Computed values

| crystal | space group | case | functional | remark | computed bandgap [eV] | observed |
|---|---|---|---|---|---|---|
| NiY | - | thin film exposing the (001) face, with a thickness of about 11 Å | DFT-r2SCAN | - | 0.00 | - |
| GeSSb2Te3 | R3m, rhombohedral | - | DFT-HSE06 | doubtful: the step to a band edge, which was taken from another method's bands, may not hold here | 0.50 | - |
| CCsNS | Pnma, orthorhombic | - | PBE0@PBE | - | 6.17 | - |
| GeO4Sn | Cmmm, orthorhombic | (010) face, t_film = 13.1 Å | HSE06@PBE | - | 2.52 | - |
| Se4TeZn5 | R3m, rhombohedral | (11-20) face, t_film = 4.0 Å | DFT (LDA) | - | 2.35 | - |
| tetragonal barium titanate | - | - | DFT-HSE06 | - | 3.34 | band gap = 3.2 eV (tetragonal) |
| BrPPt | P3m1, trigonal | 2D sheet, 5-layer-thick film | optB88-vdW | - | 0.39 | - |
| demicheleite-(Br) (bismuth sulfobromide) | - | - | DFT-HSE06 | - | 2.63 | band gap = 1.88 eV (SbSI type) |